Calculated properties

gaseous IrOCl⁺, doublet, cation of: chlorooxoiridium by r2SCAN-D4//ωB97X-D3(BJ) => ΔE_elec (quartet − doublet) 0.22 eV